[DFT (PBEsol)] B2 nickel monoaluminide (Pm-3m, #221), P incorporated on the Al sublattice (P(Al)) (remark: not checked against measurements): diagonal component of the isotropic elastic dipole tensor, P11 = P22 = P33 (positive for lattice expansion) = -2.1 eV